{"formula": "YPtAu", "sg": "I4mm", "xc": "DFT-r2SCAN", "mean Bader basin volume (Y) [Å³]": 13.7, "mean Bader basin volume (Pt) [Å³]": 23.7, "mean Bader basin volume (Au) [Å³]": 22.9}
{"formula": "MgCdTeSe", "sg": "Cc", "xc": "r2SCAN+rVV10", "elastic constant (C46) [GPa]": 0.0}